Relaxed structures from a DFT study of these cases:
- C on O's site with added F near the interface of amorphous HfO2 on amorphous In2O3
- C on O's site near the interface of amorphous HfO2 on amorphous In2O3

They can include metastable forms and reference structures, such as a clean host or a free molecule. Learned potentials proposed many of the starting structures, and made any amorphous part.

A periodic cell (CHf40In52O157, charge +4), relaxed in r2SCAN:
250
Lattice="11 0 0 0 11 0 0 0 26.2338" pbc="T T T"
O 10.9 9.505 0.023
Hf 5.393 5.487 0.162
Hf 7.737 8.224 0.25
O 9.521 7.191 0.288
O 5.837 9.495 0.262
O 1.115 0.841 0.536
O 10.949 4.601 0.521
In 9.815 0.223 0.588
O 3.803 6.529 0.612
O 7.727 0.883 0.733
In 1.74 5.761 0.739
O 2.737 3.713 0.966
O 2.821 9.702 1.113
In 0.805 2.869 1.329
In 5.741 0.362 1.387
In 4.353 8.345 1.481
O 3.813 1.308 1.593
O 8.676 9.394 1.733
O 9.956 1.955 1.836
O 5.569 4.659 1.95
O 6.574 7.465 1.866
In 10.685 8.403 1.931
In 7.981 2.806 1.965
O 1.46 7.364 2.184
In 2.17 0.166 2.44
O 6.13 2.062 2.646
In 4.232 3.104 2.676
O 8.365 4.681 2.86
O 1.153 4.859 2.923
O 0.221 10.246 3.121
O 1.427 1.98 3.252
In 6.655 5.832 3.269
O 5.617 10.173 3.255
In 7.386 8.996 3.35
In 10.208 5.307 3.514
O 4.211 7.553 3.458
O 9.937 7.423 3.7
In 10.362 1.37 3.841
In 2.375 6.5 3.851
O 8.318 1.901 4.052
O 3.595 4.46 4.235
In 6.408 0.901 4.502
O 2.699 10.563 4.499
In 1.643 3.602 4.636
O 7.112 7.363 4.644
O 4.393 1.901 4.672
O 10.498 3.409 4.66
In 4.224 9.064 4.903
O 7.84 10.275 4.966
O 6.513 4.753 5.149
In 0.841 9.622 5.071
O 2.265 8.075 5.417
In 8.388 3.482 5.453
O 1.41 5.565 5.635
In 9.083 7.485 5.631
O 10.691 0.459 5.69
O 9.29 5.442 5.651
In 4.882 3.591 5.817
In 3.202 0.851 6.116
O 6.748 2.266 6.224
O 5.096 10.593 6.28
O 1.844 2.572 6.478
In 6.262 6.351 6.51
O 10.402 8.893 6.489
In 8.981 10.52 6.639
O 4.681 7.79 6.686
In 10.845 4.882 6.993
In 2.7 6.719 7.083
O 7.619 7.918 7.157
O 9.654 3.018 7.298
O 4.599 5.083 7.355
In 0.314 1.52 7.47
O 4.202 2.235 7.549
O 1.875 10.822 7.544
In 5.973 1.158 7.781
In 5.832 9.154 7.896
O 1.709 5.05 8.175
O 7.449 5.128 8.212
O 10.237 6.529 8.174
O 7.442 10.669 8.154
O 10.139 0.042 8.42
In 0.368 9.174 8.533
In 2.866 3.453 8.554
O 1.778 7.676 8.695
In 8.361 7.057 8.947
In 8.625 3.425 9.141
O 4.746 10.751 9.096
In 5.765 4.579 9.23
O 1.477 2.025 9.338
O 6.535 2.459 9.407
O 6.245 7.586 9.384
In 2.68 0.207 9.514
O 10.488 4.21 9.648
In 0.661 6.023 9.729
O 9.504 8.789 9.735
In 8.661 10.826 9.981
O 4.033 4.275 10.177
O 1.373 9.89 10.428
O 9.183 1.913 10.648
In 5.561 0.985 10.793
In 0.285 2.815 10.932
O 8.934 6.355 10.883
O 7.559 4.479 10.973
O 6.635 10.135 11.007
In 5.497 8.366 11.12
O 3.559 1.153 11.226
O 3.727 7.293 11.231
O 1.476 4.653 11.508
O 0.634 7.136 11.534
C 8.378 5.385 11.644
In 9.948 8.388 11.756
In 2.145 8.588 11.855
In 3.466 5.305 11.97
O 9.077 10.325 12.007
O 9.368 4.592 12.316
In 8.039 2.8 12.382
O 6.63 1.326 12.497
O 0.845 1.85 12.748
In 3.011 2.171 12.95
In 0.128 5.612 13.021
O 4.357 3.726 13.11
O 6.226 8.381 13.095
In 7.217 10.362 13.197
In 7.504 6.559 13.313
O 0.439 9.257 13.279
O 3.437 9.092 13.427
In 10.345 0.052 13.476
O 9.503 7.265 13.474
O 9.297 1.877 13.878
O 3.678 6.141 13.998
O 7.107 3.659 14.197
O 1.283 4.138 14.214
O 3.607 0.993 14.53
O 8.895 9.649 14.618
In 2.268 10.354 14.689
Hf 0.129 2.648 14.772
O 6.132 6.257 14.783
Hf 4.602 8.017 14.779
Hf 5.257 4.291 14.915
O 0.601 6.518 14.855
O 6.889 0.429 15.089
O 0.556 0.57 15.133
Hf 10.446 8.204 15.193
Hf 2.304 5.583 15.53
Hf 7.898 2.301 15.576
O 9.659 3.765 15.585
O 1.267 8.87 15.726
O 6.335 8.588 15.764
O 3.44 3.876 15.855
O 3.892 9.731 16.029
Hf 4.879 0.62 16.186
O 5.844 2.624 16.232
O 8.937 6.58 16.173
O 3.414 7.189 16.299
O 9.161 0.929 16.482
Hf 8.052 10.161 16.498
O 0.847 2.473 16.65
Hf 7.002 6.929 16.716
O 5.643 5.287 16.854
O 10.019 9.411 16.916
Hf 9.333 4.818 17.276
O 8.036 3.272 17.421
O 1.729 5.105 17.383
Hf 2.306 8.543 17.43
Hf 0.07 0.753 17.456
O 6.239 10.793 17.464
O 3.593 1.173 17.569
Hf 2.545 3.15 17.688
O 7.808 8.448 17.809
O 1.479 10.383 17.937
Hf 6.253 3.953 18.113
O 0.643 7.523 18.091
O 7.643 5.62 18.34
O 4.384 3.397 18.556
O 10.575 4.509 18.747
O 8.469 10.469 18.77
Hf 9.944 8.659 18.885
O 10.061 1.597 19.02
O 1.482 1.697 18.95
Hf 6.559 9.718 19.136
O 3.222 9.08 19.19
O 5.829 7.839 19.335
Hf 2.916 0.172 19.403
Hf 1.18 5.867 19.377
O 3.107 6.357 19.534
O 2.111 3.93 19.627
O 9.005 7.268 19.923
O 4.965 10.772 19.896
Hf 0.207 2.972 20.131
O 6.07 4.503 20.135
Hf 7.106 6.441 20.312
O 10.473 9.96 20.278
Hf 8.921 0.631 20.426
Hf 4.064 3.65 20.533
Hf 4.012 7.694 20.547
O 7.175 1.823 20.554
O 0.452 7.484 20.617
O 3.622 1.7 20.808
O 7.195 10.234 21.042
O 0.276 4.947 21.164
O 1.924 10.731 21.195
O 9.56 2.511 21.323
O 8.434 5.142 21.278
Hf 5.626 0.779 21.562
O 5.465 6.746 21.595
Hf 7.45 3.494 21.822
Hf 0.841 9.112 21.78
O 3.197 4.759 21.942
Hf 9.874 6.554 21.859
O 1.063 2.486 21.974
O 7.807 7.585 22.03
O 2.746 8.028 22.072
O 5.359 2.847 22.15
O 9.296 0.149 22.37
O 10.001 8.546 22.666
O 4.244 10.892 22.707
Hf 2.47 1.066 22.805
Hf 8.047 9.576 22.897
Hf 1.299 4.453 23.017
O 6.468 4.796 23.174
O 0.571 6.449 23.234
Hf 10.226 1.791 23.276
O 6.76 0.318 23.47
O 8.2 2.755 23.48
Hf 6.577 6.787 23.492
Hf 4.43 4.391 23.563
O 6.19 8.814 23.682
O 0.801 0.571 23.773
O 2.974 2.826 23.781
O 9.099 6.304 23.927
O 1.162 9.004 23.859
O 10.752 3.663 24.033
Hf 2.631 7.296 24.064
O 4.65 6.377 24.168
O 2.521 5.23 24.443
Hf 5.031 10.294 24.528
Hf 10.467 7.875 24.715
O 3.141 0.433 24.834
O 8.597 9.065 24.829
O 3.536 8.907 24.924
O 9.352 1.109 24.996
Hf 7.428 1.777 25.079
O 4.978 3.814 25.436
In 9.414 4.767 25.361
O 5.492 1.11 25.568
O 6.879 6.585 25.578
O 1.266 7.319 25.631
Hf 1.806 10.098 25.566
In 3.541 2.23 25.855
O 7.876 3.555 26.134

A periodic cell (CHf40In52O157, charge +4), relaxed in r2SCAN:
250
Lattice="11 0 0 0 11 0 0 0 26.2338" pbc="T T T"
O 10.859 9.484 0.013
Hf 7.716 8.111 0.245
Hf 5.749 5.336 0.297
O 9.541 7.135 0.277
O 5.8 9.377 0.329
In 1.877 5.612 0.446
O 4.013 6.267 0.448
O 1.038 0.829 0.547
O 0.012 4.542 0.456
In 9.809 0.217 0.625
O 7.713 0.861 0.755
O 2.743 3.618 0.989
O 2.719 9.664 1.066
In 4.129 8.173 1.205
In 5.723 0.244 1.441
In 0.771 2.862 1.414
O 3.796 1.22 1.622
O 6.652 6.97 1.584
O 8.632 9.266 1.75
In 10.786 8.244 1.85
O 9.908 1.921 1.947
In 7.919 2.76 2.047
O 1.609 7.162 1.975
O 5.699 4.409 2.054
In 2.098 0.116 2.41
O 6.12 1.884 2.731
In 4.239 3.003 2.715
O 8.428 4.624 2.889
O 1.106 4.68 2.954
O 0.237 10.084 3.045
O 4.263 7.459 3.224
O 1.371 1.882 3.293
In 6.716 5.777 3.288
In 7.492 9.137 3.442
O 5.634 10.134 3.377
In 10.242 5.23 3.596
In 2.42 6.35 3.714
O 10.274 7.385 3.801
In 10.309 1.397 3.973
O 8.274 1.972 4.186
O 3.57 4.491 4.17
O 7.317 7.392 4.507
O 2.685 10.481 4.481
In 4.197 8.989 4.638
In 6.35 0.957 4.667
In 1.69 3.488 4.664
O 4.311 2.015 4.753
O 10.542 3.354 4.886
In 0.821 9.438 4.964
O 7.851 10.388 5.041
O 6.46 4.88 5.19
O 2.322 7.909 5.268
In 8.312 3.53 5.577
O 9.285 5.392 5.618
O 1.419 5.454 5.649
O 10.719 0.368 5.72
In 9.253 7.417 5.687
In 4.755 3.76 5.867
In 3.155 0.766 6.096
O 6.635 2.472 6.305
In 6.257 6.644 6.345
O 1.902 2.397 6.436
O 5.126 10.972 6.383
O 4.836 8.181 6.461
O 10.513 8.859 6.533
In 9.01 10.441 6.714
In 10.886 4.73 6.924
In 2.658 6.586 7.021
O 4.562 5.533 7.132
O 7.746 8.017 7.066
In 0.346 1.492 7.52
O 9.687 3.01 7.475
O 1.924 10.825 7.675
In 5.887 1.377 7.886
O 4.327 2.9 7.924
In 5.798 9.416 7.86
O 10.108 6.373 8.063
O 7.44 10.828 8.147
O 1.67 4.856 8.279
O 7.461 5.152 8.263
O 10.149 10.991 8.477
O 1.726 7.609 8.571
In 0.474 9.251 8.569
In 5.626 4.477 8.822
In 8.286 7.096 8.894
O 6.249 7.898 9.247
O 4.719 10.97 9.165
In 8.633 3.549 9.253
In 2.78 3.488 9.426
O 1.272 1.992 9.458
O 6.639 2.553 9.5
In 0.566 6.087 9.577
In 2.66 0.288 9.662
O 9.585 8.646 9.745
In 8.629 10.863 9.992
O 10.302 4.476 10.128
O 4.28 4.694 10.244
O 1.443 9.836 10.468
O 9.153 1.952 10.7
In 5.59 1.187 10.895
O 6.668 10.327 10.99
O 3.577 1.681 11.061
In 0.147 2.845 11.141
O 8.04 6.715 11.086
In 5.602 8.48 11.098
O 7.551 4.556 11.226
O 3.794 7.472 11.171
O 1.957 4.126 11.486
O 0.651 6.925 11.526
C 7.745 5.683 11.782
In 9.85 8.277 11.781
In 2.13 8.508 11.939
In 3.62 5.527 12.008
O 9.092 10.278 11.97
In 8.192 2.84 12.508
O 6.657 1.464 12.614
O 0.866 1.646 12.796
In 2.923 2.551 12.938
O 10.109 3.824 12.905
In 0.198 5.565 13.111
O 6.054 8.627 13.125
O 4.445 3.979 13.209
O 0.333 9.108 13.201
In 7.224 10.43 13.194
O 3.379 9.382 13.336
In 10.398 0.009 13.404
O 9.585 7.066 13.468
O 3.154 6.578 13.793
O 9.218 1.67 14.002
In 7.793 5.995 13.99
O 1.466 4.112 14.198
O 7.287 3.804 14.332
O 3.664 1.26 14.507
Hf 0.087 2.682 14.636
Hf 4.566 8.14 14.605
O 8.892 9.583 14.56
O 5.785 6.238 14.672
In 2.336 10.621 14.651
Hf 5.308 4.214 15.02
O 6.897 0.377 15.129
O 0.495 0.571 15.146
O 0.445 6.4 15.115
Hf 10.569 8.264 15.077
Hf 2.317 5.643 15.531
O 1.377 8.94 15.537
Hf 7.96 2.198 15.664
O 9.657 3.652 15.684
O 6.278 8.565 15.784
O 3.483 3.969 15.888
O 3.915 9.811 15.919
O 8.429 6.303 16.017
Hf 4.921 0.625 16.165
O 5.909 2.565 16.264
O 3.485 7.214 16.282
Hf 8.077 10.04 16.45
O 9.145 0.826 16.573
O 0.922 2.513 16.555
O 10.035 9.253 16.825
O 5.662 5.177 16.905
Hf 6.661 6.999 16.927
Hf 9.237 4.79 17.281
Hf 2.297 8.582 17.298
Hf 0.112 0.846 17.406
O 1.781 5.133 17.402
O 8.056 3.19 17.522
O 6.257 10.749 17.49
O 3.633 1.151 17.573
Hf 2.547 3.192 17.67
O 7.9 8.381 17.775
O 1.437 10.414 17.865
O 0.698 7.54 18.025
Hf 6.282 3.878 18.203
O 7.621 5.561 18.416
O 4.388 3.367 18.573
O 10.571 4.536 18.706
O 8.507 10.396 18.775
O 1.489 1.728 18.91
Hf 9.979 8.647 18.861
O 10.065 1.605 19.021
O 5.838 7.725 19.004
O 3.216 9.12 19.027
Hf 6.602 9.663 19.11
Hf 2.922 0.184 19.349
Hf 1.192 5.879 19.327
O 3.107 6.369 19.547
O 2.109 3.938 19.626
O 8.977 7.304 19.923
O 4.957 10.599 19.97
Hf 0.189 2.993 20.112
O 6.044 4.477 20.192
Hf 7.136 6.411 20.306
O 10.486 9.98 20.263
Hf 8.94 0.61 20.417
Hf 3.989 7.805 20.411
O 7.162 1.81 20.544
Hf 4.056 3.625 20.546
O 0.409 7.51 20.521
O 3.672 1.659 20.763
O 7.226 10.212 21.037
O 0.256 4.941 21.139
O 1.921 10.759 21.159
O 9.552 2.5 21.337
O 8.446 5.118 21.253
O 5.486 6.945 21.408
Hf 5.64 0.739 21.566
Hf 0.827 9.131 21.715
Hf 7.426 3.489 21.831
Hf 9.893 6.541 21.838
O 1.077 2.486 21.941
O 2.742 8.126 21.942
O 3.184 4.73 21.952
O 7.826 7.536 22.077
O 5.349 2.81 22.185
O 9.299 0.145 22.381
O 10.005 8.538 22.636
O 4.231 10.914 22.735
Hf 2.456 1.073 22.793
Hf 8.068 9.559 22.9
Hf 1.308 4.441 22.977
O 6.396 4.872 23.053
O 0.726 6.5 23.075
Hf 10.208 1.801 23.288
Hf 6.377 6.878 23.385
O 6.76 0.36 23.49
O 8.172 2.817 23.531
Hf 4.415 4.389 23.588
O 6.158 8.892 23.633
O 0.793 0.603 23.791
O 2.969 2.819 23.783
O 4.473 6.458 23.832
O 1.154 9.053 23.798
O 9.351 6.247 23.918
Hf 2.576 7.318 23.923
O 10.764 3.66 24
O 2.477 5.215 24.485
Hf 4.996 10.307 24.536
Hf 10.465 7.873 24.682
O 8.579 9.005 24.815
O 3.122 0.438 24.851
O 3.509 8.888 24.927
O 9.331 1.149 25.031
Hf 7.399 1.78 25.101
O 6.899 6.561 25.344
O 5.045 3.798 25.423
In 9.432 4.735 25.369
Hf 1.743 10.118 25.516
O 5.487 1.056 25.63
O 1.268 7.328 25.558
In 3.571 2.216 25.869
O 7.784 3.639 26.197

A periodic cell (CHf40In52O157, charge +4), relaxed in r2SCAN:
250
Lattice="11 0 0 0 11 0 0 0 26.2338" pbc="T T T"
O 10.869 9.492 0.021
Hf 5.769 5.334 0.303
O 9.548 7.143 0.285
Hf 7.72 8.121 0.263
O 5.804 9.381 0.331
In 1.891 5.61 0.445
O 4.029 6.269 0.436
O 0.028 4.539 0.456
In 9.816 0.225 0.628
O 1.046 0.834 0.551
O 7.722 0.87 0.755
O 2.755 3.623 0.988
O 2.73 9.67 1.065
In 4.131 8.17 1.211
In 5.731 0.245 1.449
In 0.783 2.864 1.428
O 3.804 1.224 1.626
O 6.662 6.966 1.588
O 8.639 9.271 1.762
In 10.801 8.241 1.861
O 9.919 1.918 1.958
O 1.63 7.159 1.973
In 7.93 2.763 2.057
O 5.707 4.41 2.06
In 2.11 0.115 2.42
O 6.13 1.884 2.737
In 4.25 3.002 2.725
O 8.445 4.636 2.864
O 1.118 4.669 2.958
O 0.258 10.07 3.054
O 4.271 7.457 3.224
O 1.379 1.876 3.301
In 6.734 5.774 3.296
O 5.649 10.134 3.382
In 7.507 9.139 3.462
In 10.253 5.212 3.606
In 2.427 6.346 3.721
O 10.296 7.368 3.803
In 10.314 1.391 3.988
O 8.281 1.984 4.19
O 3.579 4.491 4.177
O 7.34 7.387 4.512
O 2.703 10.477 4.489
In 4.212 8.983 4.643
In 6.358 0.958 4.674
In 1.705 3.477 4.676
O 4.315 2.017 4.759
O 10.558 3.344 4.896
In 0.844 9.44 4.981
O 7.871 10.401 5.049
O 6.476 4.88 5.197
O 2.34 7.899 5.279
In 8.322 3.517 5.607
O 9.293 5.376 5.622
O 10.722 0.351 5.726
O 1.42 5.442 5.651
In 9.287 7.399 5.693
In 4.771 3.762 5.872
In 3.171 0.758 6.111
O 6.638 2.469 6.311
O 1.903 2.375 6.445
In 6.28 6.646 6.358
O 5.142 10.974 6.383
O 4.871 8.187 6.456
O 10.542 8.843 6.54
In 9.016 10.406 6.732
In 10.892 4.704 6.935
In 2.657 6.56 7.028
O 4.571 5.535 7.132
O 7.787 8.022 7.064
In 0.35 1.466 7.53
O 9.676 2.99 7.477
O 1.934 10.783 7.682
In 5.892 1.38 7.894
O 4.331 2.897 7.922
In 5.798 9.418 7.875
O 10.13 6.368 8.057
O 7.446 10.827 8.165
O 1.664 4.821 8.279
O 7.457 5.138 8.268
O 10.162 10.968 8.483
O 1.746 7.572 8.594
In 0.486 9.214 8.581
In 5.613 4.491 8.841
In 8.309 7.078 8.889
O 4.729 10.951 9.15
O 6.255 7.856 9.21
In 8.614 3.531 9.26
In 2.776 3.444 9.421
O 1.271 1.938 9.463
O 6.624 2.557 9.521
In 0.571 6.053 9.59
In 2.656 0.216 9.678
O 9.595 8.651 9.728
In 8.641 10.863 9.999
O 10.286 4.456 10.101
O 4.245 4.699 10.237
O 1.472 9.742 10.511
O 9.137 1.944 10.704
In 5.598 1.131 10.889
O 6.666 10.265 11.011
O 3.583 1.588 11.055
In 0.135 2.84 11.131
O 8.053 6.755 11.075
In 5.695 8.382 11.104
O 7.542 4.618 11.307
O 3.878 7.427 11.265
O 1.966 4.024 11.45
O 0.606 6.876 11.548
C 7.69 5.768 11.825
In 9.909 8.298 11.753
In 3.587 5.471 12.044
In 2.16 8.4 12.018
O 9.112 10.273 11.978
In 8.165 2.875 12.529
O 6.68 1.423 12.587
O 0.858 1.616 12.794
In 2.891 2.451 12.887
O 10.104 3.79 12.873
O 6.295 8.458 13.126
O 4.364 3.873 13.165
In 0.037 5.593 13.195
O 0.362 9.106 13.237
In 7.257 10.426 13.2
O 3.46 9.372 13.346
In 10.421 0.009 13.397
O 9.529 7.17 13.479
O 2.806 6.627 13.689
In 7.476 6.657 13.922
O 9.213 1.65 13.999
O 1.383 4.131 14.195
O 7.198 3.692 14.312
O 5.427 6.132 14.284
O 3.673 1.219 14.515
Hf 0.062 2.662 14.631
Hf 4.446 8.028 14.611
O 8.885 9.585 14.62
In 2.346 10.585 14.662
Hf 5.29 4.177 14.926
O 6.899 0.373 15.142
Hf 10.562 8.291 15.123
O 0.511 0.546 15.153
O 0.291 6.373 15.233
Hf 2.225 5.602 15.502
O 1.395 8.904 15.546
Hf 7.925 2.252 15.64
O 9.641 3.679 15.634
O 6.177 8.33 15.697
O 3.456 3.979 15.863
O 8.332 6.373 15.961
O 3.888 9.779 15.984
Hf 4.917 0.613 16.168
O 3.429 7.167 16.224
O 5.889 2.552 16.321
O 0.906 2.507 16.549
Hf 8.146 10.156 16.498
O 9.166 0.901 16.583
O 5.737 5.233 16.751
O 10.111 9.395 16.877
Hf 6.691 7.05 17.08
Hf 9.245 4.865 17.183
Hf 2.334 8.59 17.312
Hf 0.128 0.83 17.413
O 1.751 5.134 17.39
O 8.059 3.268 17.475
O 6.252 10.676 17.459
O 3.656 1.18 17.585
Hf 2.542 3.2 17.651
O 7.963 8.453 17.761
O 1.495 10.418 17.87
O 0.693 7.568 18.025
Hf 6.271 3.938 18.121
O 7.631 5.597 18.418
O 4.377 3.458 18.538
O 10.538 4.578 18.667
O 8.495 10.469 18.791
O 1.497 1.734 18.904
Hf 10.012 8.674 18.885
O 10.079 1.618 19.026
O 5.875 7.752 19.017
O 3.269 9.134 19.038
Hf 6.621 9.694 19.139
Hf 2.945 0.205 19.347
Hf 1.17 5.891 19.306
O 3.093 6.399 19.507
O 2.1 3.957 19.608
O 8.957 7.354 19.932
O 4.99 10.662 19.955
Hf 0.186 3.021 20.089
O 6.062 4.487 20.159
Hf 7.153 6.408 20.343
O 10.497 10.016 20.273
Hf 8.952 0.646 20.435
Hf 3.975 7.803 20.425
Hf 4.069 3.652 20.523
O 0.399 7.547 20.511
O 7.179 1.822 20.563
O 3.681 1.693 20.754
O 0.258 4.968 21.118
O 7.234 10.23 21.063
O 1.939 10.771 21.158
O 9.561 2.528 21.341
O 8.472 5.133 21.259
O 5.491 6.968 21.405
Hf 5.65 0.77 21.577
Hf 0.833 9.157 21.727
Hf 7.44 3.506 21.828
Hf 9.903 6.567 21.848
O 1.082 2.509 21.924
O 3.199 4.754 21.93
O 2.736 8.139 21.943
O 7.835 7.541 22.103
O 5.36 2.836 22.178
O 9.307 0.168 22.398
O 10.009 8.563 22.645
O 4.238 10.937 22.734
Hf 2.462 1.097 22.784
Hf 8.075 9.581 22.915
Hf 1.317 4.458 22.957
O 6.402 4.905 23.028
O 0.742 6.519 23.053
Hf 10.216 1.828 23.293
Hf 6.372 6.904 23.401
O 6.766 0.383 23.504
O 8.174 2.837 23.533
Hf 4.423 4.406 23.576
O 6.16 8.917 23.631
O 0.801 0.625 23.781
O 2.981 2.838 23.769
O 4.47 6.477 23.822
O 1.157 9.069 23.809
O 9.377 6.265 23.928
Hf 2.574 7.33 23.93
O 10.775 3.69 23.989
O 2.483 5.225 24.472
Hf 4.998 10.326 24.541
Hf 10.468 7.895 24.696
O 3.127 0.46 24.85
O 8.58 9.022 24.831
O 3.512 8.906 24.924
O 9.345 1.182 25.041
Hf 7.406 1.8 25.108
O 6.906 6.572 25.346
O 5.062 3.81 25.406
In 9.446 4.754 25.381
Hf 1.753 10.139 25.523
O 5.493 1.07 25.641
O 1.267 7.323 25.558
In 3.587 2.232 25.869
O 7.788 3.659 26.201

A periodic cell (CHf40In52O157, charge +4), relaxed in r2SCAN:
250
Lattice="11 0 0 0 11 0 0 0 26.2338" pbc="T T T"
O 10.871 9.48 0.025
Hf 5.747 5.337 0.305
O 9.55 7.121 0.279
Hf 7.727 8.116 0.267
O 5.824 9.38 0.319
O 0.058 4.521 0.427
In 1.89 5.621 0.455
O 4.016 6.278 0.458
In 9.848 0.233 0.621
O 1.066 0.814 0.552
O 7.744 0.847 0.754
O 2.774 3.615 0.991
O 2.757 9.633 1.079
In 4.206 8.169 1.26
In 5.753 0.232 1.448
In 0.799 2.86 1.435
O 3.816 1.198 1.621
O 6.62 6.991 1.603
O 8.642 9.212 1.795
In 10.769 8.231 1.885
O 9.934 1.916 1.958
O 5.728 4.394 2.047
O 1.578 7.137 2
In 7.949 2.76 2.06
In 2.124 0.085 2.427
O 6.144 1.871 2.732
In 4.261 2.983 2.709
O 8.492 4.664 2.781
O 1.111 4.645 2.949
O 0.242 10.07 3.039
O 1.389 1.848 3.294
In 6.772 5.748 3.285
O 4.254 7.446 3.257
O 5.655 10.091 3.371
In 7.51 9.076 3.498
In 10.264 5.215 3.634
In 2.422 6.325 3.727
O 10.331 7.396 3.905
In 10.322 1.375 3.99
O 8.288 1.98 4.188
O 3.58 4.454 4.157
O 7.363 7.327 4.549
O 2.673 10.424 4.487
In 6.351 0.915 4.657
O 4.299 1.959 4.737
In 1.716 3.445 4.661
In 4.212 8.964 4.691
O 10.584 3.317 4.903
In 0.798 9.352 4.945
O 6.465 4.798 5.15
O 7.852 10.373 5.057
O 2.333 7.87 5.297
In 8.286 3.474 5.647
O 9.279 5.311 5.597
O 1.423 5.413 5.636
O 10.71 0.317 5.725
In 4.757 3.699 5.847
In 9.318 7.32 5.835
In 3.143 0.711 6.098
O 6.607 2.384 6.302
O 1.895 2.342 6.439
In 6.291 6.548 6.354
O 5.098 10.876 6.364
O 4.865 8.092 6.478
O 10.534 8.841 6.579
In 9.009 10.395 6.731
In 10.906 4.625 6.906
In 2.667 6.531 7.021
O 4.554 5.458 7.106
O 7.753 7.918 7.136
O 9.677 2.91 7.445
In 0.355 1.409 7.528
O 1.921 10.758 7.699
In 5.856 1.288 7.879
O 4.306 2.817 7.906
In 5.798 9.332 7.891
O 10.097 6.327 7.98
O 7.426 4.988 8.067
O 7.43 10.77 8.146
O 1.677 4.808 8.255
O 10.143 10.927 8.512
O 1.728 7.552 8.581
In 0.477 9.198 8.591
In 5.61 4.389 8.779
In 8.256 6.942 8.963
In 8.619 3.455 9.205
O 4.718 10.906 9.168
O 6.239 7.86 9.295
In 2.771 3.427 9.403
O 1.279 1.914 9.459
O 6.625 2.483 9.486
In 0.543 6.045 9.536
In 2.659 0.193 9.69
O 9.538 8.559 9.787
O 10.334 4.391 9.996
In 8.61 10.822 10.002
O 4.282 4.638 10.215
O 1.433 9.741 10.519
O 9.144 1.92 10.697
In 5.594 1.144 10.892
C 7.687 5.871 10.911
O 6.697 10.316 11.011
O 3.577 1.582 11.068
In 0.146 2.814 11.108
O 7.699 4.603 11.053
O 3.858 7.437 11.24
In 5.7 8.392 11.186
O 1.968 4.037 11.453
O 0.608 6.875 11.508
O 7.213 6.605 11.847
In 9.895 8.289 11.796
In 3.625 5.483 11.99
In 2.142 8.389 11.998
O 9.1 10.273 12
In 8.198 2.905 12.464
O 6.659 1.528 12.608
O 0.848 1.617 12.797
O 10.119 3.812 12.841
In 2.895 2.481 12.887
In 0.152 5.573 13.131
O 4.393 3.903 13.156
O 5.997 8.792 13.21
In 7.231 10.505 13.208
O 0.282 9.044 13.267
In 10.406 0.006 13.408
O 9.455 7.001 13.397
O 3.316 9.379 13.372
O 2.872 6.585 13.682
O 9.199 1.69 13.979
In 7.648 6.154 14.019
O 1.414 4.119 14.198
O 7.3 3.952 14.251
O 5.559 6.205 14.295
O 3.651 1.257 14.518
Hf 0.071 2.679 14.626
Hf 4.522 8.121 14.576
O 8.877 9.581 14.629
In 2.316 10.622 14.686
Hf 5.255 4.232 14.931
O 6.914 0.427 15.146
Hf 10.528 8.286 15.147
O 0.478 0.569 15.15
O 0.318 6.396 15.156
Hf 2.234 5.66 15.499
Hf 7.953 2.292 15.608
O 9.654 3.71 15.639
O 1.341 8.935 15.569
O 6.168 8.436 15.793
O 3.468 4.036 15.863
O 8.43 6.412 16.026
O 3.885 9.829 15.965
Hf 4.916 0.645 16.152
O 5.905 2.622 16.194
O 3.426 7.205 16.218
O 0.912 2.514 16.543
Hf 8.131 10.185 16.496
O 9.145 0.953 16.565
O 5.764 5.277 16.746
O 10.112 9.464 16.891
Hf 6.707 7.1 17.08
Hf 9.258 4.856 17.236
Hf 2.334 8.604 17.298
Hf 0.12 0.838 17.415
O 1.736 5.153 17.386
O 8.044 3.272 17.467
O 6.253 10.742 17.47
O 3.678 1.221 17.578
Hf 2.537 3.225 17.651
O 7.989 8.482 17.773
O 1.516 10.453 17.853
O 0.682 7.584 18.016
Hf 6.277 3.979 18.124
O 7.643 5.605 18.432
O 4.385 3.493 18.518
O 10.553 4.576 18.694
O 8.491 10.507 18.785
O 1.504 1.755 18.897
Hf 10.011 8.696 18.884
O 10.085 1.636 19.024
O 5.893 7.771 19.012
O 3.267 9.148 19.026
Hf 6.622 9.725 19.136
Hf 2.951 0.22 19.34
Hf 1.184 5.912 19.313
O 3.102 6.421 19.511
O 2.114 3.975 19.604
O 8.969 7.367 19.935
O 4.986 10.657 19.968
Hf 0.202 3.028 20.1
O 6.064 4.506 20.156
O 10.502 10.033 20.27
Hf 8.955 0.662 20.436
Hf 7.161 6.429 20.353
Hf 3.985 7.832 20.425
Hf 4.078 3.666 20.516
O 0.412 7.563 20.515
O 7.182 1.834 20.563
O 3.698 1.707 20.736
O 0.275 4.982 21.121
O 7.241 10.238 21.058
O 1.95 10.784 21.146
O 9.571 2.538 21.339
O 8.481 5.143 21.257
O 5.497 6.99 21.408
Hf 5.657 0.78 21.582
Hf 0.841 9.173 21.731
Hf 7.447 3.515 21.829
O 1.099 2.522 21.923
O 3.207 4.756 21.931
Hf 9.912 6.576 21.852
O 2.743 8.151 21.942
O 7.842 7.548 22.105
O 5.366 2.846 22.176
O 9.307 0.177 22.395
O 10.017 8.573 22.646
O 4.241 10.95 22.734
Hf 2.464 1.101 22.79
Hf 8.079 9.59 22.916
Hf 1.322 4.466 22.965
O 6.41 4.913 23.021
O 0.745 6.526 23.064
Hf 10.22 1.835 23.293
Hf 6.385 6.907 23.412
O 6.77 0.382 23.497
O 8.171 2.827 23.525
Hf 4.43 4.406 23.575
O 6.165 8.919 23.627
O 0.799 0.627 23.761
O 2.99 2.837 23.776
O 4.484 6.475 23.833
O 1.167 9.073 23.81
O 9.376 6.272 23.926
Hf 2.586 7.333 23.931
O 10.769 3.701 23.977
O 2.492 5.23 24.472
Hf 5.004 10.328 24.538
Hf 10.477 7.898 24.696
O 8.58 9.017 24.834
O 3.124 0.448 24.855
O 3.529 8.905 24.911
O 9.358 1.183 25.037
Hf 7.42 1.8 25.115
O 5.066 3.812 25.406
In 9.452 4.769 25.395
O 6.911 6.561 25.36
Hf 1.776 10.105 25.549
O 5.505 1.069 25.641
O 1.286 7.341 25.561
In 3.593 2.22 25.871
O 7.808 3.639 26.193
